Simulation summary

amorphous InGaZnO4 (cooled at 270 K/ps), Ga atom (bonded to 4 O at 1.81 to 1.86 Å), defect-free, quenched sample 7 by HSE06 on r2SCAN geometries (remark: such values missed their lab check; a learned potential made the glass) -> quadrupole coupling C_Q of ⁷¹Ga 12.4 MHz
Mg3Ni2Ga in Fd-3m, r2SCAN structure by r²SCAN -> mean Fermi velocity 5.54 ×10⁵ m/s
gas-phase reaction Sn(NMe2)2 → SnH(NMe2) + MeN=CH2 by ωB97M(2)//PBE0-D3(BJ) (remark: not checked against measurements) -> activation enthalpy at 298 K (one step) 145.2 kJ/mol
alpha-Al2O3 in R-3c, Sb_Al center, net spin moment: 1 μB for charge -3, 0 μB for charge -4, metastable defect configuration for charge -4 by DD-r2SCAN (remark: one charge is never the lowest (negative U); an unsure charge correction; such barriers missed their lab check, and real ones can be far lower) -> classical capture barrier from the configuration-coordinate curves (electron capture at charge -3) 0.05 eV, Marcus capture barrier (electron capture at charge -3) 0.05 eV
2H-WSe2 in P63/mmc, Zn on W's site, with the pure elements as reservoirs by r2SCAN+rVV10 with HSE06 band edges (remark: not checked against measurements) -> formation energy with Fermi level in mid gap 3.73 eV, most stable charge with Fermi level in mid gap -1 e
2H-MoS2, Pd_Mo center, using elemental reference phases for the atomic chemical potentials by r2SCAN+rVV10 with HSE06 band edges (remark: a lower state may be missing; not checked against measurements) -> formation energy with Fermi level in mid gap 5.12 eV, most stable charge with Fermi level in mid gap -1 e
amorphous In-Ga-Zn oxide (In:Ga:Zn = 3:2:1), O atom (neighbours Ga at 1.80 Å (which has 5 O), Zn at 2.03 Å (5 O), In at 2.11 Å (6 O)), defect-free, quenched sample 2 by r²SCAN (remark: not checked against measurements; a learned potential made the glass) -> initial-state O 1s binding-energy shift (relative to its element's mean in the defect-free film) -0.88 eV
Ga-site Sn with added H close to the a-Al2O3/a-InGa3Zn2O8 interface, 6.3 Å deep in a-InGa3Zn2O8, measured from interface 1 by HSE06 (remark: one site in one model; one charge is only metastable; the glass itself may hold the carrier; includes a wider rearrangement of the stack; its depth differs with its charge; this method missed its lab check) -> transition level above valence band of amorphous InGa3Zn2O8 (+2/0) 3.37 eV
fcc Cu, migration of the W_Cu–V_Cu pair, path: the lowest for long-range travel by r²SCAN (remark: a rival form or path lies close; the same calculation in PBEsol missed its lab check) -> migration volume (positive if pressure raises the barrier) -1.2 Å³, slope of the migration barrier with tensile biaxial strain in the (111) plane (minimum over orientations) -13 meV/%, slope of the migration barrier with tensile biaxial strain in the (111) plane (maximum over orientations) 44 meV/%, slope of the migration barrier with tensile strain under uniaxial stress along [100] (minimum over orientations) -81 meV/%, slope of the migration barrier with tensile strain under uniaxial stress along [100] (maximum over orientations) 44 meV/%
methylated silica glass (SiCOH) with three Si atoms for every two methyl groups (simulation cell Si27C18O45H54), reaction Si-CH3 + H2O → Si-OH + CH4 of one molecule with one Si-CH3 bond, at one 1.83 Å Si–C linkage selected for a low-energy saddle point, target Si bonded to 3 O and 1 C, leaving C to 3 H and 1 Si, with Si–C–X angles of 110°, 111° and 113° by PBE0-D3(BJ) on r2SCAN+rVV10 geometries (remark: the same calculation in r2SCAN+rVV10 missed its lab check on reaction energies; the glass is a bond-switching model) -> reaction energy (from the free gas and the empty glass, with the by-product removed to the gas, negative if favourable) -1.21 eV
wurtzite-type AlN with zinc substituted on 33.3% and vanadium on 16.7% of the cation sites, fully relaxed, one Al24Zn16V8N48 SQS, lowest unconstrained polarization switching pathway found for 48 f.u. by r2SCAN+rVV10 -> volume per cation site (at the transition state) 22.33 Å³, c/a ratio (at the transition state) 1.613, calculated band gap (at the transition state) 0.55 eV
aqueous cleavage of the Si-C bond of Si(OH)3-CH2NH2 (a cluster model of a low-k film, as made or after a plasma) by acid hydrolysis with H3O⁺, 1 M etchant, 3 more waters treated explicitly, associative channel by DLPNO-CCSD(T)/CBS//B3LYP-D4 plus ωB97M-V/SMD solvation (remark: this method missed its lab check) -> Gibbs energy barrier at 25 °C (largest rise from the reactants or any minimum reached first) 165.8 kJ/mol, log10 of the Eyring rate per bond in s⁻¹ (25 °C, 1 mol/L of etchant) -16.3
AuSc in Pm-3m, r2SCAN-optimized geometry by HSE06 (remark: the lattice has imaginary phonons at 295 K in one or more functionals) -> mean Fermi velocity 8.58 ×10⁵ m/s
δ-NTa by r²SCAN (remark: not checked against measurements; the lattice has imaginary phonons at 295 K in one or more functionals) -> product ρλ of resistivity and mean free path (constant mean free path) 4.63 ×10⁻¹⁶ Ω m²
gaseous ZnCl2 in the saturated vapor over solid ZnCl2, framework structure, space group P21/c, 12 formula units per primitive cell by r2SCAN-D4//rev-vdW-DF2 (remark: the same calculation in rev-vdW-DF2 missed its lab check on differences between like compounds; melting and decomposition are ignored) -> mole fraction (at the temperature where the vapor pressure is 1 Torr) 0.98
Cu(111) (clean) vs. a-SiO2 (4.1 OH nm⁻²), initial uptake of isopropoxodimethylaluminium after the inhibitor bis(dimethylamino)dimethylsilane (100 Pa; a full layer wherever it stays), precursor partial pressure 10 Pa by transition-state theory on r2SCAN+rVV10 (no better than guessing on published processes) (remark: this method missed its lab check on sticking probabilities; first steps on ideal surfaces, not a film's selectivity; one patch of a glass that a learned potential made; the reference surface relaxed to a lower form; the slab has a lower form; this approach missed its lab check on selectivity; uptake on Cu(111) may be too high; uptake on SiO2 is rough) -> log10 of the uptake rate on Cu(111) over that on SiO2 (150 °C) 0.3, log10 of the uptake rate on Cu(111) over that on SiO2 (250 °C) 1.5, log10 of the uptake rate on Cu(111) over that on SiO2 (350 °C) 2.4